Calculated properties

Q: What does B2GP-PLYP-D3(BJ)//ωB97X-D3(BJ) give for the SiH3⁻ + SiF fragmentation channel in DEA to gaseous Si(SiH3)F (remark: not checked against measurements)?
A: The thermochemical threshold energy at 0 K is 1.10 eV.